## KCeSe₂ (R3̄m)
HSE06 hybrid DFT results
theoretical lowest direct bandgap: 3.14 eV

## VF4 (Cmmm)
HSE06 hybrid DFT results
theoretical lowest direct bandgap: 4.10 eV

## Ag2Ti4O9 (C2/m)
GW (G0W0 from r²SCAN) results
theoretical lowest direct bandgap: 3.49 eV
spectral weight of the quasiparticle peak at the VBM: 0.74
quasiparticle weight at the conduction band minimum: 0.73
theoretical energy gap including spin-orbit interaction: 3.45 eV
theoretical spin-orbit-corrected direct band-gap energy: 3.47 eV

## YVO₄ (P4/nbm)
HSE06 hybrid DFT results
theoretical lowest direct bandgap: 3.76 eV
theoretical energy gap including spin-orbit interaction: 3.75 eV
experiment: YVO4 (I41/amd): optical gap 4.0 eV (absorption edge, approximate), band gap 3.5 eV

## NaLi₂AsS₄ (I4̄2m)
r2SCAN meta-GGA results
theoretical lowest direct bandgap: 2.25 eV

## Sr₂CeHfAs₄ (P2/m)
HSE06 hybrid DFT results
theoretical lowest direct bandgap: 0.39 eV
theoretical energy gap including spin-orbit interaction: 0.34 eV
theoretical spin-orbit-corrected direct band-gap energy: 0.34 eV

## C12H12Br2CdN2 (C2/c)
HSE06 hybrid DFT results
theoretical lowest direct bandgap: 3.77 eV
theoretical energy gap including spin-orbit interaction: 3.68 eV

## K₂NaAgCl₄ (Imma)
HSE06 hybrid DFT results
theoretical lowest direct bandgap: 4.72 eV
theoretical energy gap including spin-orbit interaction: 4.58 eV